Simulation summary

compound  symmetry  system  theory  remark  net spin on the atom (in its Voronoi cell) [electrons]
diamond cubic Si  Fd-3m  Ag on Si's site, charge 0, spin 1/2, about Cs symmetry, nucleus: Ag with 4 Si at 2.45 to 2.48 Å, part of the defect, 2.47 Å from the atom with the most spin  PBEsol on HSE06 geometries  not the lowest state that a search found; not HSE06's ground state; may be spin-contaminated; sensitive to the k-mesh  0.135
beta-Si₃N₄  P6₃/m  pair made of H at an interstitial site and a vacant N site, charge -1, spin 1/2, on the N site with 3 Si at a mean 1.74 Å, about C1 symmetry, nucleus: Si with 1 H at 1.71 Å and 3 N at 1.77 to 1.81 Å, 2.93 Å from the atom with the most spin  DD-PBE0 on HSE06 geometries  this charge is never the stable one  0.156